First-principles data

| Compound | Space group | System | Functional | Remark | Result |
|---|---|---|---|---|---|
| TaOTe | Pmn21 | - | r2SCAN | - | DOS near EF (about ±0.2 eV) 0.590 states/eV per atom |
| PbTaSr2O6 | P4/mmm | pressurized to 5 GPa | LAK | - | DOS near EF (about ±0.2 eV) 0.046 states/eV per atom |
| Al3NiW | I4mm | pressurized to 5 GPa | rev-vdW-DF2 | - | DOS near EF (about ±0.2 eV) 0.620 states/eV per atom |
| InBiH6 | Fm-3m | - | PBEsol | - | DOS near EF (about ±0.2 eV) 0.114 states/eV per atom |
| Al2Li3 | R-3m | +2% (0001) biaxial strain | RPBE | - | DOS near EF (about ±0.2 eV) 0.209 states/eV per atom; E_strained − E_unstrained 4.508 meV atom⁻¹; average in-plane normal stress (+ tensile, − compressive) 2.224 GPa |
| SnGeSi | Imm2 | ε_biax = +1.6% in the (100) plane, all other strains zero | r2SCAN | - | DOS near EF (about ±0.2 eV) 0.057 states/eV per atom; E_strained − E_unstrained 6.092 meV atom⁻¹; average in-plane normal stress (+ tensile, − compressive) 2.406 GPa |
| manganese monotelluride (MnTe) | P63/mmc | - | revPBE | doubtful | DOS near EF (about ±0.2 eV) 0.278 states/eV per atom |
| TiHf2Se6 | R-3 | uniaxially strained by -1.2% along [11-20] | vdW-DF | doubtful | DOS near EF (about ±0.2 eV) 0.104 states/eV per atom |
| C15 ZrMo2 | Fd-3m | - | LAK | - | DOS near EF (about ±0.2 eV) 0.494 states/eV per atom |
| Hf3CN2 | Immm | lattice fixed to that of Nb3CN2 | LAK | - | DOS near EF (about ±0.2 eV) 0.222 states/eV per atom |
| W3GeSi5 | Fmm2 | at 10 GPa | PBE | doubtful | DOS near EF (about ±0.2 eV) 0.087 states/eV per atom |
| Sn2C3Si3 | P3m1 | - | RPBE | - | DOS near EF (about ±0.2 eV) 0.213 states/eV per atom |
| FeCoPtNi | Pmm2 | - | r2SCAN | - | DOS near EF (about ±0.2 eV) 0.819 states/eV per atom; average vF 3.198 10⁵ m/s; spin polarization P close to the Fermi level -63.95 %; maximum local spin moment 3.030 μB |
| Ru2BaP2 | I4/mmm | - | PBE | - | DOS near EF (about ±0.2 eV) 0.339 states/eV per atom; direction-averaged Drude plasma frequency 3.215 eV; in-plane Drude plasma frequency 3.486 eV; Drude plasma energy ħω_p along the c axis 2.589 eV; (ρλ)_avg over directions 23.88 10⁻¹⁶ Ω m²; product of resistivity and electron mean free path in the ab plane 21.12 10⁻¹⁶ Ω m² |
| Hf2Si2PBr | P4mm | - | r2SCAN+SOC | doubtful | DOS near EF (about ±0.2 eV) 0.121 states/eV per atom |
| NiTa3Si4 | Pm | - | PW91 | - | DOS near EF (about ±0.2 eV) 0.435 states/eV per atom |
| Ta2WGe2Si4 | C2 | - | LDA | - | DOS near EF (about ±0.2 eV) 0.311 states/eV per atom |
| PdNiGe2 | Pmn21 | +2.4% uniaxial strain along [010] | PBE | - | DOS near EF (about ±0.2 eV) 0.315 states/eV per atom |
| thallium monoselenide (TlSe) | P63/mmc | - | rSCAN | - | DOS near EF (about ±0.2 eV) 0.501 states/eV per atom; average vF 5.768 10⁵ m/s |
| Mg2Pt | Fm-3m | - | PBEsol | - | DOS near EF (about ±0.2 eV) 0.288 states/eV per atom; average vF 9.984 10⁵ m/s; Voigt–Reuss–Hill shear modulus 26.57 GPa; E_Hill 71.39 GPa; elastic stiffness coefficient c11 119.8 GPa; elastic stiffness coefficient c12 54.17 GPa |
| Ti2LaS4I | P4/mmm | lattice fixed to that of YTi2S4I | PBEsol+SOC | - | DOS near EF (about ±0.2 eV) 0.485 states/eV per atom |
| WNbS4 | P-6m2 | - | PBE | - | DOS near EF (about ±0.2 eV) 0.414 states/eV per atom |
| Al2Ga | P-3m1 | +3% [0001] uniaxial strain, lateral dimensions fixed | r2SCAN | - | DOS near EF (about ±0.2 eV) 0.360 states/eV per atom; average vF 15.01 10⁵ m/s; E_strained − E_unstrained 6.943 meV atom⁻¹; σ_uniaxial (tensile > 0) 4.095 GPa |
| AlGa3Na | P6/mmm | - | PBE | doubtful | DOS near EF (about ±0.2 eV) 0.381 states/eV per atom |